Calculated properties

## Zr3BeB5 in P-62m, spin-orbit: if heavy
r2SCAN meta-GGA results
phonon-limited resistivity at 300 K along the best direction in r2SCAN, with any correction for spin-orbit coupling: 8.08 μΩ cm
ratio of the highest to the lowest resistivity by direction in r2SCAN, with any correction for spin-orbit coupling: 1.42
phonon-limited resistivity at 77 K by Ziman's formula in r2SCAN, with any correction for spin-orbit coupling: 0.48 μΩ cm
rise of the phonon-limited resistivity with temperature at 300 K in r2SCAN, with any correction for spin-orbit coupling: 0.504 % per K
Drude lifetime of the electrons at 300 K: 24.1 fs
plasma energy in r2SCAN: 4.76 eV

## YZr2B6 in P6/mmm, spin-orbit: if heavy
r2SCAN meta-GGA results
phonon-limited resistivity at 300 K along the best direction in r2SCAN, with any correction for spin-orbit coupling: 7.46 μΩ cm
ratio of the highest to the lowest resistivity by direction in r2SCAN, with any correction for spin-orbit coupling: 1.24
phonon-limited resistivity at 77 K by Ziman's formula in r2SCAN, with any correction for spin-orbit coupling: 0.42 μΩ cm
rise of the phonon-limited resistivity with temperature at 300 K in r2SCAN, with any correction for spin-orbit coupling: 0.506 % per K
Drude lifetime of the electrons at 300 K: 23.9 fs
plasma energy in r2SCAN: 5.07 eV

## ZrNiAl2 in Cmcm, spin-orbit: if heavy
r2SCAN meta-GGA results
phonon-limited resistivity at 300 K along the best direction in r2SCAN, with any correction for spin-orbit coupling: 26.08 μΩ cm
ratio of the highest to the lowest resistivity by direction in r2SCAN, with any correction for spin-orbit coupling: 1.11
phonon-limited resistivity at 77 K by Ziman's formula: 3.86 μΩ cm
rise of the phonon-limited resistivity with temperature at 300 K in r2SCAN, with any correction for spin-orbit coupling: 0.374 % per K
Drude lifetime of the electrons at 300 K in r2SCAN, with any correction for spin-orbit coupling: 14.9 fs
plasma energy in r2SCAN, with any correction for spin-orbit coupling: 3.44 eV

## Ti3InO in Cmcm
r2SCAN meta-GGA results
phonon-limited resistivity at 300 K along the best direction in r2SCAN, with any correction for spin-orbit coupling: 32.43 μΩ cm

## Ti2O in Pbcn, spin-orbit: if heavy
r2SCAN meta-GGA results
phonon-limited resistivity at 300 K along the best direction in r2SCAN, with any correction for spin-orbit coupling: 31.83 μΩ cm
ratio of the highest to the lowest resistivity by direction in r2SCAN, with any correction for spin-orbit coupling: 1.78
phonon-limited resistivity at 77 K by Ziman's formula: 3.10 μΩ cm
rise of the phonon-limited resistivity with temperature at 300 K in r2SCAN, with any correction for spin-orbit coupling: 0.422 % per K
Drude lifetime of the electrons at 300 K in r2SCAN, with any correction for spin-orbit coupling: 20.7 fs
plasma energy in r2SCAN, with any correction for spin-orbit coupling: 2.39 eV

## Li3Pd4Al in Im-3m, spin-orbit: if heavy
r2SCAN meta-GGA results
phonon-limited resistivity at 300 K along the best direction in r2SCAN, with any correction for spin-orbit coupling: 6.18 μΩ cm
ratio of the highest to the lowest resistivity by direction in r2SCAN, with any correction for spin-orbit coupling: 1.00
phonon-limited resistivity at 77 K by Ziman's formula in r2SCAN, with any correction for spin-orbit coupling: 1.00 μΩ cm
rise of the phonon-limited resistivity with temperature at 300 K in r2SCAN, with any correction for spin-orbit coupling: 0.374 % per K
Drude lifetime of the electrons at 300 K in r2SCAN, with any correction for spin-orbit coupling: 21.5 fs
plasma energy in r2SCAN, with any correction for spin-orbit coupling: 6.07 eV